Calculated properties

crystal; space group; case; method; remark; result; lab value
In2(CN2)3; R-3c, rhombohedral; -; DD-RSH-CAM with spin-orbit coupling; -; computed DD-RSH-CAM E_g(min. direct) − E_g(fundamental) 0.00 eV; -
ZnInGaO4 (indium gallium zinc oxide); R3m, rhombohedral; neutral V_O defect; r2SCAN; -; M_tot(with vacancy) − M_tot(pristine) 0.00 μ_B; -
Y2Pd4Zn3; Cmce; (130) surface; r2SCAN; -; vacuum work function 3.72 eV; -
MgPt5Sb; P4/mmm, tetragonal; -; r2SCAN; -; computed band-gap energy 0.00 eV; -
Mg4RhAg3; P4/mmm, tetragonal; -; r2SCAN+rVV10; -; "ρ 6.43 g cm⁻³; signed distance to the hull of all other phases (positive above) 1 meV per atom; crystal binding energy relative to isolated atoms 3.10 eV per atom; DOS(E_F) 0.27 per eV per atom"; -
hexagonal GST-147; P-3m1, trigonal; Mg_i defect; the study of a defect (r2SCAN+rVV10, against HSE06's band edges); -; "ΔH_f of the defect at E_F = E_VBM + E_g/2 in its most favorable growth limit 1.44 eV; energy to form the interstitial from its elemental reservoir at a mid-gap Fermi level -0.47 eV"; -
Zn2GeSiP4; I-4; Fe on Si's site; r2SCAN, against HSE06's band edges; -; "donor ionisation energy (E_C − E_D) 1.61 eV; acceptor level above the VBM 0.72 eV; deepest defect transition level, from the nearer of the VBM and CBM 0.72 eV"; -
Rb5DyO4; Pbca, orthorhombic; -; HSE06; 4f levels left out; computed smallest direct gap 3.14 eV; -
MgZn2Te3; Cc, monoclinic; -; r2SCAN; -; V/N 30.3 Å³ per atom; -
Mg2Zr5O12; P-1, triclinic; -; G0W0 with spin-orbit coupling; -; computed band-gap energy 6.28 eV; -
CeZr15O32; P1, triclinic; -; PBE0; -; ΔH_f -3.60 eV per atom; -
CoAuSn2(02-21) surface; P-3m1, trigonal; ISPIN = 1; RPBE; -; vacuum work function 4.25 eV; -
RbAu3Ge2; Pmmn, orthorhombic; -; r2SCAN; -; "G 15 GPa; elastic modulus 41 GPa"; -
La5RhBi2(101) surface; Pnma, orthorhombic; -; r2SCAN+rVV10; -; surface energy γ 0.92 J/m2; -
SiTeS; P21/c, monoclinic; Bi_Si defect; r2SCAN+rVV10, against HSE06's band edges; -; "acceptor level above the VBM 0.93 eV; deepest defect transition level, from the nearer of the VBM and CBM 0.93 eV"; -
WAlSi(11-20) surface; P3212, trigonal; -; r2SCAN; -; surface energy γ 2.40 J/m2; -
Ta18MoGe11; C2; -; r2SCAN; -; net magnetization 0.00 μB per atom; -
CaCrO4; I41/amd; -; an optimally tuned hybrid; -; computed band-gap energy 4.70 eV; -
Hg2CdSe3(110) surface; Cc, monoclinic; -; r2SCAN+rVV10; -; surface energy γ 0.43 J/m2; -
Ba2Ga6O11; Pnnm, orthorhombic; -; HSE06 (on a learned potential's structures, which DFT didn't relax again where its forces were small, with any size correction from that potential's own relaxations, and in HSE06's lattice); -; copper interstitial migration energy along the most favorable pathway (HSE06) 1.637 eV; -
LiCr2B6; P6/mmm, hexagonal; -; PBEsol; -; ΔH_f -0.36 eV per atom; -
K2Ag2SnSe4; P2/c, monoclinic; -; r2SCAN+rVV10; -; "G 11 GPa; elastic modulus 30 GPa"; -
Nb2GeC MAX phase; P63/mmc; -; r2SCAN; -; "ρ 7.82 g cm⁻³; signed distance to the hull of all other phases (positive above) -7 meV per atom; crystal binding energy relative to isolated atoms 6.69 eV per atom; DOS(E_F) 0.33 per eV per atom"; density 7.7 g/cm³ (theoretical density from lattice parameters)
Ca2Hf7O16; R-3, rhombohedral; -; r2SCAN; -; "electron polaron level below the CBM 2.28 eV; electron self-trapping energy 1.08 eV"; -
Ba2YCu4O8 (Y-124); Cmmm, orthorhombic; -; r2SCAN; -; "elongation ratio of the Wulff shape 1.17; equilibrium morphology flatness 1.01; surface energy weighted by Wulff facet area fractions 0.931 J/m2; formation energy ΔE_f for a 5 nm crystallite -1.798 eV per atom; sphericity of the equilibrium crystal shape 0.94"; -
ScAl3N4; Cm, monoclinic; -; HSE06; -; computed band-gap energy 5.06 eV; -
BaY2O2(103) surface; I4/mmm, tetragonal; -; r2SCAN+rVV10; -; vacuum work function 2.77 eV; -
ScRhSi; Pnma, orthorhombic; -; r2SCAN; -; "ρ 6.12 g cm⁻³; signed distance to the hull of all other phases (positive above) -78 meV per atom; crystal binding energy relative to isolated atoms 5.89 eV per atom; DOS(E_F) 0.35 per eV per atom"; -
K2Zn5As4(100) surface; Cmcm, orthorhombic; -; RPBE; on (100), C next to Zn, O to As and K; RPBE dissociative adsorption energy of CO2 (adjacent fragments) 1.85 eV; -
orthorhombic perovskite praseodymium indate; -; -; HSE06; 4f levels left out; "computed smallest direct gap 4.24 eV; computed fundamental gap including spin–orbit effects 4.24 eV"; -
Hg2CdS3(010) surface; Cmc21, orthorhombic; -; r2SCAN+rVV10; perhaps lowered by a distortion; surface energy γ 0.38 J/m2; -
Zr2Si (dizirconium silicide); I4/mcm, tetragonal; (312) surface; r2SCAN; -; vacuum work function 3.69 eV; -